Calculated properties

With DD-RSH-CAM, we obtain for Fe on Nb's site in B-Nb2O5 (space group C2/c) (remark: this charge state isn't settled) a distance between Fe and its nearest neighbor O in the -2 charge state of 1.91 Å, a Fe off-site displacement, q = -2 of 0.11 Å, a distance between Fe and its nearest neighbor O in the -3 charge state of 1.99 Å and a Fe off-site displacement, q = -3 of 0.10 Å.
With DFT (r2SCAN), we obtain for Fe on Te's site in alpha-TeO2 (space group P41212) (remark: this charge state isn't settled) a distance between Fe and its nearest neighbor O in the +5 charge state of 1.68 Å, a Fe off-site displacement, q = +5 of 1.01 Å, a distance between Fe and its nearest neighbor O in the +1 charge state of 1.66 Å, a Fe off-site displacement, q = +1 of 0.32 Å, a distance between Fe and its nearest neighbor O in the 0 charge state of 1.75 Å and a Fe off-site displacement, q = 0 of 0.48 Å.